DFT results

lead metaantimonate (P$\bar{3}$1m); DFT-r2SCAN; ρ$_{calc}$ 6.83 g/cm3; energy relative to competing phases -84 meV/atom; cohesion energy 4.29 eV/atom
BaNi$_{2}$Ge$_{2}$ (I4/mmm), (1 0 3) facet, nonmagnetic calculation; DFT-r2SCAN; E$_{vac}$ − E$_{F}$ 3.24 eV
Ca$_{8}$La$_{8}$Fe$_{8}$Sn$_{7}$SiO$_{48}$ (P1); r²SCAN+U; bulk elastic modulus 171 GPa
ScNi$_{4}$P$_{3}$ (P4/mmm); DFT-r2SCAN; enthalpy of formation -0.83 eV/atom
LuIn7Se20 (Cm), (001) surface; r²SCAN+rVV10; surface energy 0.24 J m-2
La$_{2}$C$_{2}$Se (C2/c), anion: C; DFT-r2SCAN; energy change on hydrolysis to give CH$_{4}$ -3.45 eV per H₂O
K$_{2}$BiCl$_{5}$ (Pnma); HSEsol; computed electronic band gap 4.38 eV
4H-zinc sulfide (P6$_{3}$mc); G0W0 with spin-orbit coupling; computed electronic band gap 3.70 eV [experiment: band gap 3.85 eV (4H)]
Sr2Sc2O5 (C2/m); DFT-HSE06; computed minimum direct energy gap 5.29 eV; computed SOC-corrected band gap 5.26 eV
Cd$_{4}$BeTe$_{5}$ (I$\bar{4}$); the study of doping limits (r²SCAN, against HSE06's band edges); upper limit of the Fermi level under n-type doping, measured down from the CBM 0.088 eV; p-type Fermi level limit above E$_{v}$ -0.35 eV
Ca$_{7}$SnMo$_{8}$O$_{32}$ (I$\bar{4}$), element: Sn; r²SCAN, harmonic; r2SCAN wavenumber of the lowest Γ-point optical phonon (negative when imaginary) 51 cm-1; max. phonon frequency at q = 0 (r2SCAN, without NAC) 897 cm-1; softest cell-doubling zone-boundary phonon in r2SCAN (imaginary frequencies given as negative) 29 cm-1; max. imag. phonon freq. (r2SCAN, listed as negative, 0 if none) 0 cm-1; maximum phonon frequency (r2SCAN) 908 cm-1; centre of gravity of the r²SCAN vibrational density of states 368 cm-1
VCr3Ga2C2 (P3m1), no spin; DFT-r2SCAN; volume per atom 11.1 A^3/atom